Calculated properties

amorphous InGaZnO4, Ga atom (bonded to 4 O; 2.39 Å from the defect) at interstitial H (charge -1; as a hydroxyl; nearest metals Ga at 2.3 Å, Ga at 2.4 Å, Ga at 2.7 Å, Zn at 2.7 Å and Zn at 2.7 Å) by r²SCAN (remark: such values missed their lab check; a learned potential made the glass; the structure isn't a minimum in HSE06; it may ionize in a larger cell; metals trap two of the electrons, and in HSE06 such forms are almost never as stable as charge +1; includes a lasting rearrangement of the glass) → ⁷¹Ga C_Q -14.5 MHz, electric field gradient asymmetry parameter 0.56